Calculated properties

[harmonic transition-state theory on r²SCAN+rVV10//rev-vdW-DF2] H-transfer step from adsorbed CH3CH to the Ru(10-11) surface, CH3CH* → CH2CH* + H* (remark: the same calculation in rev-vdW-DF2 missed its lab check on barriers): log10(k_f/s⁻¹) at 200 °C = 10.0, log10(k_f/s⁻¹) at 300 °C = 10.4, log10(k_f/s⁻¹) at 400 °C = 10.8, log10 of the backward rate constant in site⁻¹ s⁻¹ at 300 °C and unit coverages = 7.0
[harmonic transition-state theory on optB88-vdW//rev-vdW-DF2] *CH3C(CH)CH2 + *O → *CH3C(CH)CH + *OH on Mo(110) (remark: the same calculation in rev-vdW-DF2 missed its lab check on barriers): log10 of the forward reaction rate per site in s⁻¹ at unit coverages and 200 °C = -0.2, log10 of the forward reaction rate per site in s⁻¹ at unit coverages and 300 °C = 2.1, log10 of the forward reaction rate per site in s⁻¹ at unit coverages and 400 °C = 3.7, log10 of the backward rate constant in site⁻¹ s⁻¹ at 300 °C and unit coverages = 7.5